First-principles data

compound; case; theory; remark; isotropic ²⁷Al HFCC [MHz]; ²⁷Al anisotropic hyperfine constant b (A∥ = a + 2b) [MHz]
AlN (aluminum nitride); Zn–Y complex (ZnAl–YAl), charge 0, spin 1/2, about Cs symmetry, nucleus: Al with 4 N at 1.85 to 1.89 Å, 1.87 Å from the atom with the most spin, mean of 2 alike; r²SCAN on HSE06 geometries; the isotropic part lacks core polarization; -20.9; 0.40